Calculated properties

tetragonal LaO4V (space group I41/amd), +2% [100] uniaxial strain, lateral dimensions fixed
functional: PBEsol
energy relative to the unstrained cell: 3.272 meV/atom
uniaxial stress, positive in tension: 3.489 GPa

CMn2 (space group Pnnm), +1.6% uniaxial deformation along [010]
functional: PBEsol
energy relative to the unstrained cell: 1.474 meV/atom
uniaxial stress, positive in tension: 3.230 GPa

Au3In3Ni3Pd (space group P3m1), (0001) in-plane biaxial strain of -0.8%
functional: PET-OMat-S (machine-learned potential)
energy relative to the unstrained cell: 1.378 meV/atom
mean in-plane stress, positive in tension: -1.562 GPa

BaRh3Sn2 (space group P6/mmm), (11-20) in-plane biaxial strain of -1%
functional: r²SCAN+SOC
remark: doubtful
energy relative to the unstrained cell: 3.134 meV/atom

AgScSe2 (space group P-3m1), (10-10) in-plane biaxial strain of +2.25%
functional: PET-OMat-S (machine-learned potential)
energy relative to the unstrained cell: 5.082 meV/atom
mean in-plane stress, positive in tension: 1.405 GPa

AlB2-type Si2Y, +2% [0001] uniaxial strain, lateral dimensions fixed
functional: SevenNet-l3i5 (machine-learned potential)
energy relative to the unstrained cell: 3.229 meV/atom
uniaxial stress, positive in tension: 2.641 GPa

La2TiGeO7 (space group Cmc21), +4.5% shear strain between [001] and [100]
functional: r2SCAN
energy relative to the unstrained cell: 10.24 meV/atom
shear stress: 5.854 GPa

AlNi4Si3Y2 (space group P-4m2), (001) in-plane biaxial strain of -1.6%
functional: BEEF-vdW
energy relative to the unstrained cell: 4.331 meV/atom
mean in-plane stress, positive in tension: -2.739 GPa

Fe13Ge3 (space group Pm-3m), (001) in-plane biaxial strain of -0.75%
functional: r2SCAN
remark: doubtful
energy relative to the unstrained cell: -0.032 meV/atom
mean in-plane stress, positive in tension: 0.003 GPa

Cu7Sn3 (space group C2/m), -1.5% uniaxial deformation along [001]
functional: PET-OMat-S (machine-learned potential)
energy relative to the unstrained cell: 0.399 meV/atom
uniaxial stress, positive in tension: -0.594 GPa

CdPb2S2Se2Sn (space group Pm), (100)-plane biaxial strain: +1.6%, cell clamped out of plane
functional: MACE-MPA-0 (machine-learned potential)
energy relative to the unstrained cell: 2.017 meV/atom
mean in-plane stress, positive in tension: 0.586 GPa

Rb2LiAuH6 (space group I4/mmm), +1% uniaxial strain along [100]
functional: r2SCAN
energy relative to the unstrained cell: 0.072 meV/atom
uniaxial stress, positive in tension: 0.261 GPa

As3HfNi4PTiZr (space group Pm), (001) in-plane biaxial strain of -2%
functional: r2SCAN
energy relative to the unstrained cell: 10.61 meV/atom
mean in-plane stress, positive in tension: -5.649 GPa

As3B7Sb4 (space group R3), (0001) in-plane biaxial strain of -3.6%
functional: PBEsol
remark: doubtful: two programs disagree under PBEsol
energy relative to the unstrained cell: 43.15 meV/atom

Hg3Zn2S5 (space group R3m), +2% biaxial strain in the (11-20) plane, other dimensions held
functional: MACE-MPA-0+D3(BJ) (machine-learned potential)
energy relative to the unstrained cell: 8.002 meV/atom
mean in-plane stress, positive in tension: 2.630 GPa

Nb2Re2S7Te (space group Pm), +1.5% [010] uniaxial strain, lateral dimensions fixed
functional: MACE-MPA-0+D3(BJ) (machine-learned potential)
energy relative to the unstrained cell: 1.812 meV/atom
uniaxial stress, positive in tension: 2.040 GPa

In3Ga2As3Sb2 (space group Imm2), +3% uniaxial strain along [010]
functional: r2SCAN
energy relative to the unstrained cell: 6.058 meV/atom
uniaxial stress, positive in tension: 2.260 GPa

Al2As3Bi3Ga4 (space group P3m1), +1.8% shear, axes [11-20] and [0001]
functional: r2SCAN
energy relative to the unstrained cell: 0.760 meV/atom
shear stress: 0.508 GPa

GaAl3As2P2 (space group Pm), -3% uniaxial strain along [010]
functional: PBEsol
energy relative to the unstrained cell: 7.467 meV/atom
uniaxial stress, positive in tension: -3.748 GPa

GaIn7P5Sb3 (space group R3m), (0001) in-plane biaxial strain of +0.75%
functional: HSE06
energy relative to the unstrained cell: 1.228 meV/atom
mean in-plane stress, positive in tension: 0.918 GPa

Mn3N (space group P6322), (10-10) in-plane biaxial strain of -0.8%
functional: SevenNet-l3i5 (machine-learned potential)
energy relative to the unstrained cell: 1.236 meV/atom
mean in-plane stress, positive in tension: -2.335 GPa

Al2C2Cr3Nb (space group P3m1), (0001) in-plane biaxial strain of -3%
functional: PBEsol
energy relative to the unstrained cell: 26.45 meV/atom
mean in-plane stress, positive in tension: -12.58 GPa

CdSe4TeZn4 (space group R3m), (0001) in-plane biaxial strain of +2%
functional: PBEsol
energy relative to the unstrained cell: 5.885 meV/atom
mean in-plane stress, positive in tension: 2.000 GPa

N4Ti3V (space group Cmmm), (001) in-plane biaxial strain of -1.5%
functional: PET-OMAD-S (machine-learned potential)
energy relative to the unstrained cell: 6.590 meV/atom
mean in-plane stress, positive in tension: -7.869 GPa

InPt2 (space group P63/mmc), (0001) in-plane biaxial strain of +1%
functional: MACE-MPA-0 (machine-learned potential)
energy relative to the unstrained cell: 3.680 meV/atom
mean in-plane stress, positive in tension: 3.348 GPa

Ag2LiSe4Ta (space group I-4), -1.5% uniaxial deformation along [100]
functional: PBEsol
energy relative to the unstrained cell: 0.433 meV/atom
uniaxial stress, positive in tension: -0.353 GPa

SrCd2As2 (space group P-3m1), +0.8% uniaxial strain along [0001]
functional: TPSS
energy relative to the unstrained cell: 0.319 meV/atom
uniaxial stress, positive in tension: 0.535 GPa

FeNi5 (space group P4/mmm), (001) in-plane biaxial strain of +2%
functional: EAM (force field)
energy relative to the unstrained cell: 5.137 meV/atom
mean in-plane stress, positive in tension: 3.597 GPa

Ca4Mg4Si3Ge (space group I4mm), +1.5% biaxial strain in the (001) plane, other dimensions held
functional: PBEsol
energy relative to the unstrained cell: 3.531 meV/atom
mean in-plane stress, positive in tension: 1.672 GPa

GeO4Sr2 (space group Fddd), +0.8% uniaxial deformation along [100]
functional: PET-OMAD-S+D3(BJ) (machine-learned potential)
energy relative to the unstrained cell: 0.370 meV/atom
uniaxial stress, positive in tension: 0.957 GPa

NiP3Rh4Sr2 (space group P-4m2), (100) in-plane biaxial strain of +2%
functional: SevenNet-0 (machine-learned potential)
energy relative to the unstrained cell: 4.627 meV/atom
mean in-plane stress, positive in tension: 2.075 GPa

CeFeSi (space group P4/nmm), (001) in-plane biaxial strain of +2.25%
functional: PET-OMat-S (machine-learned potential)
energy relative to the unstrained cell: 10.10 meV/atom
mean in-plane stress, positive in tension: 3.958 GPa